{"compound": "m-HfO2", "system": "point defect N_i, overall spin moment 0 μB when the defect charge is +1, 1 μB when it is 0, metastable arrangement when it is 0", "method": "HSE06 + one-dimensional multiphonon theory", "remark": "depends on the cell's size; from an extrapolated curve; near or past the s-wave limit, so it only shows fast capture; such values missed their lab check badly, and real capture can be far faster", "electron trapping cross-section at 300 K, direct multiphonon mechanism, trap charge +1 before capture [cm²]": 4.9e-14, "electron trapping cross-section at 150 K, direct multiphonon mechanism, trap charge +1 before capture [cm²]": 3.4e-14, "electron trapping cross-section at 450 K, direct multiphonon mechanism, trap charge +1 before capture [cm²]": 6.2e-14, "electron capture coefficient Cn at 300 K by direct multiphonon capture, initial charge state +1 [cm³/s]": 4.5e-07, "local Arrhenius activation energy of the electron-capture cross-section σn at about 300 K, trap charge +1 before capture [eV]": 0.02}
{"compound": "β-Si3N4", "space_group": "P6_3/m", "system": "point defect As_N, 3-coordinate N site, mean N–Si bond length 1.74 Å, spin-only moments 1 μB (charge +1) and 0 μB (charge 0), charge +1 in a higher-lying local minimum", "method": "DD-r²SCAN + one-dimensional multiphonon theory with HSE06 coupling", "remark": "one charge is never the lowest (negative U); from an extrapolated curve; such values missed their lab check badly, and real capture can be far faster", "hole-capture cross section of the 0 charge state at 300 K, direct multiphonon process [cm²]": 1.7e-16}
{"compound": "wurtzite GaN", "space_group": "P63mc", "system": "W on Ga's site, net spin 1 μB at charge +2 and 2 μB at charge +1", "method": "DD-r²SCAN + one-dimensional multiphonon theory with HSE06 coupling", "remark": "other routes probably dominate; such values missed their lab check badly, and real capture can be far faster", "electron trapping cross-section at 300 K, direct multiphonon mechanism, trap charge +2 before capture [cm²]": 4.2e-18}